Calculated properties

Calculations on the (110) facet of ZrSiO4 (zirconium orthosilicate) in F-43m (11.7 Å film) with HSE06@PBE yield a computed lowest direct bandgap of 2.901 eV.
Calculations on the (110) surface of ScInN2 in P4/mmm (6.9 Å film) with DFT-HSE06 yield a computed lowest direct bandgap of 1.238 eV.